Calculated properties

Task: estimate the HSE06 on r²SCAN geometries result for an In atom (bonded to 5 O; to 6 O without the defect; 2.55 Å from the defect) at interstitial H (charge -1; as a hydroxyl; nearest metals In at 2.5 Å, Zn at 2.6 Å, In at 2.8 Å, Zn at 2.8 Å and Zn at 2.8 Å) in low-density a-InGaZnO4 model with ρ = 4.75 g·cm⁻³ (remark: such values missed their lab check, which had only other elements; a learned potential made the glass; metals trap two of the electrons, and in HSE06 such forms are almost never as stable as charge +1; includes a lasting rearrangement of the glass).
Answer: ¹¹⁵In nuclear quadrupole coupling constant (C_Q) -298 MHz